Computed values

bare Cu(110), Si atom (in SiH3; bonded to 3 H, and to 5 Cu of the surface) of the adsorbed product of the step SiH4 → SiH3* + H*, coverage 0.93 per nm²; PBEsol ΔSCF on r2SCAN+rVV10 geometries (remark: not checked against measurements; the product may have lower forms); XPS chemical shift of Si 2p3/2 vs. Si bonded to 4 H in SiH4(g) (adsorbate-free surface work function added): -2.45 eV
bare Co(0001), Si atom (in C5H16NSi2; bonded to N and 3 C) of reacted SiMe3(NHSiMe3) (split into C5H16NSi2 (on Co) and CH3 (on Co)), coverage 0.68 per nm²; PBEsol ΔSCF on r2SCAN+rVV10 geometries (remark: not checked against measurements; other products may be lower); core-level Si 2p3/2 binding-energy shift (relative to Si bonded to N and 3 C in gaseous SiMe3(NHSiMe3), after adding the adsorbate-free surface's work function): -0.19 eV
Ru(0001)-p(2×2)-O (θ = 1/4, hcp sites), Si atom (in a molecule with no bond to the surface; bonded to O and 3 C) of intact adsorbed SiMe3(OEt), coverage 0.99 per nm²; r2SCAN ΔSCF on r2SCAN+rVV10 geometries (remark: not checked against measurements; the hole is probably overscreened in this small cell); core-level Si 2p3/2 binding-energy shift (relative to Si bonded to O and 3 C in gaseous SiMe3(OEt), after adding the adsorbate-free surface's work function): -0.13 eV; final-state (screening) part of the Si 2p3/2 shift (relative to Si bonded to O and 3 C in gaseous SiMe3(OEt), after adding the adsorbate-free surface's work function): -1.57 eV
adsorbate-free Pt(111), Si atom (in H3NSi3; bonded to H and N, and to 3 Pt of the surface; one of 3 alike) of reacted trisilylamine (split into H3NSi3 (on Pt) and 6 × H (on Pt)), coverage 0.94 per nm²; PBEsol ΔSCF on r2SCAN+rVV10 geometries (remark: not checked against measurements; other products may be lower); ΔBE(Si 2p3/2) vs. Si bonded to 3 H and N in SiH3(NSi2H6)(g) (adsorbate-free surface work function added): -1.07 eV